monoclinic Sn2Pb2Si4C5Ge3 (Pm, monoclinic) by r²SCAN+SOC (remark: doubtful: it includes the strain energy of another functional's geometry) => mixing energy relative to Sn4Si4C5Ge3 and Pb4Si4C5Ge3 in the Pm structure -14.05 meV per atom